Computed values

Si(100)-(2×1), with one OH and one H on each dimer, and every OH on the same side of the row, reaction O-H* + O-AlCl2* → (O)2AlCl* + HCl (later ligand exchange; following O-H* + AlCl3 → O-AlCl2* + HCl; the grafted Al is bonded to one O and one OH of the surface), 1.18 nm² cell | transition-state theory on ωB97M-V//r2SCAN+rVV10 with a CCSD(T) cluster correction (remark: r2SCAN+rVV10 missed its lab check on barriers; the products lie above the transition state) | log10[k(100 °C)/s⁻¹] -0.9 | log10[k(200 °C)/s⁻¹] 2.0 | log10[k(300 °C)/s⁻¹] 3.9 | log10[k(400 °C)/s⁻¹] 5.3
alpha-cristobalite SiO$_2$ (101) surface, single silanol coverage 4.9 /nm², reaction O-H* + InMe3 → O-InMe2* + CH4 (first ligand exchange), 1.63 nm² supercell | transition-state theory on ωB97M-V//r2SCAN+rVV10 (remark: r2SCAN+rVV10 missed its lab check on barriers) | lg(k/s⁻¹), adsorbed state → TS, at 300 °C 6.5 | lg(k/s⁻¹), adsorbed state → TS, at 400 °C 7.3
β-Si$_3$N$_4$(0001) surface with 6.0 NH$_2$/nm² and 6.0 NH/nm², reaction N-WCl4* + NH3 → N-WCl3(NH2)* + HCl (co-reactant's ligand exchange; following N-H* + WCl5 → N-WCl4* + HCl; the grafted W is bonded to one N of the surface; one surface proton has also moved), 1.50 nm² supercell | transition-state theory on ωB97M-V//r2SCAN+rVV10 (remark: r2SCAN+rVV10 missed its lab check on barriers; the products lie above the transition state) | lg(k/s⁻¹), adsorbed state → TS, at 400 °C 2.7
H/Si(001)-(2×1), reaction Ge (second layer) + Si (top layer) → Ge (top layer) + Si (second layer) (direct exchange between the top two layers; the two bonded atoms swap places directly, with no adatom or vacancy to help), 2.36 nm² supercell | transition-state theory on HSE06-D3(BJ)//r2SCAN+rVV10 (remark: not checked against measurements; a bare dimer is flat rather than buckled in some state; a higher saddle may lie on the way) | log10[k(400 °C)/s⁻¹] -12.9 | log10[k(600 °C)/s⁻¹] -6.6 | log10[k(800 °C)/s⁻¹] -2.6 | log10[k(1000 °C)/s⁻¹] 0.1
bare InN(11-20), reaction Mg (adatom) + In (top layer) → Mg (top layer) + In (adatom) (an adatom's exchange into the top layer), 1.40 nm² supercell | transition-state theory on r2SCAN+rVV10 (remark: not checked against measurements) | log10[k(400 °C)/s⁻¹] 9.2 | log10[k(550 °C)/s⁻¹] 9.8 | log10[k(700 °C)/s⁻¹] 10.2